Computed values

We ran PBEsol on In₂AlTe₄ (No. 82) and found that its density of states within about 0.2 eV of the Fermi level is 0.362 states/eV per atom.
We ran PET-MAD-S 1.6 (machine-learned potential) on Y₃Cd₂Al₇ (No. 166) and found that its lowest optical phonon at the zone centre (negative if imaginary) is 68.24 cm⁻¹.
When MgZrPt4Ga2 (Amm2) (+2% biaxial strain in the (001) plane) is calculated with PBEsol, the density of states within about 0.2 eV of the Fermi level is 0.362 states/eV per atom, the energy relative to the unstrained cell is 7.963 meV/atom and the mean in-plane stress, positive in tension is 3.938 GPa.
When Ca₂PtPdPb₄ (No. 38) is calculated with PET-MAD-S 1.6 (machine-learned potential) (remark: doubtful: it relaxed to a cell whose proportions differ from the given one's by over 8%; without LO-TO splitting), the highest zone-center phonon frequency is 148 cm⁻¹.
We ran DD-RSH-CAM on Cs₂Ag₂HfSe₄ (No. 21) and found that its theoretical band gap is 3.43 eV.
When YNi₄SnAl₂ (No. 166) is calculated with r2SCAN, the density of states within about 0.2 eV of the Fermi level is 0.630 states/eV per atom, the shear modulus (Hill average) is 39.08 GPa, the Young's modulus (Hill average) is 103.2 GPa, the elastic constant C11 is 200.4 GPa, the elastic constant C12 is 83.90 GPa and the elastic constant C13 is 64.63 GPa.
When BaNiSnGe₂ (No. 107) is calculated with PBEsol, the volume is 21.4 Å³ per atom.
When Nb₂W₂CN₂ (No. 44) is calculated with HSE06, the formation energy is -0.47 eV per atom.